CaInBr6 in #225 was studied in DFT (LDA), where its formation energy equals -1.31 eV/atom. Within r²SCAN+D3(BJ), C3H6Te in #14 is found to have a density of 2.543 g/cm³, a mean distance to the nearest neighbour of 1.183 Å, a lattice constant a of 10.38 Å, a lattice constant b of 3.837 Å, a lattice constant c of 11.71 Å and a β of the conventional cell of 108.3 °. Ni4CuSe8 in #216 was studied in DFT-HSE06, where its density of states within about 0.4 eV of the Fermi level equals 0.398 states/eV per atom. Ru4Co3 in #139 was studied in PET-OMat-S (machine-learned potential), where its lowest optical phonon at the zone centre (negative if imaginary) equals 90.89 cm⁻¹.